First-principles data

1. HfSi₄Ti₂V in Pmmm, #47: PET-OMat-S (machine-learned potential) bulk modulus 133 GPa
2. ordered Sn₀.₈Si₀.₂Se₂ in P3̄m1, #164: optB88-vdW bulk modulus 32 GPa